{"compound": "SiS2", "space_group": "No. 154", "system": "at 3 GPa", "method": "HSE", "calculated E_g [eV]": 3.3}
{"compound": "BeCd2STe2", "space_group": "Cm", "method": "HSE", "calculated E_g [eV]": 1.9}
{"compound": "BSi2P", "space_group": "I-42d", "system": "at 4 GPa", "method": "PBEsol+D3", "calculated E_g [eV]": 0.2}
{"compound": "ScGe", "space_group": "No. 63", "system": "+1.6% biaxial strain in the (001) plane, other dimensions held", "method": "r²SCAN", "calculated E_g [eV]": 0.0}
{"compound": "SrRuGa", "space_group": "No. 129", "method": "HSE", "calculated E_g [eV]": 0.0}
{"compound": "CuInSnTe3Se", "space_group": "No. 1", "method": "HSE", "calculated E_g [eV]": 1.1}
{"compound": "AlV3O6", "space_group": "No. 146", "method": "HISS", "remark": "not the ground state; doubtful", "calculated E_g [eV]": 3.3}
{"compound": "Ag2CO3", "space_group": "P21/m", "method": "r²SCAN", "calculated E_g [eV]": 0.8, "lab value": "band gap 2.5 eV (monoclinic)"}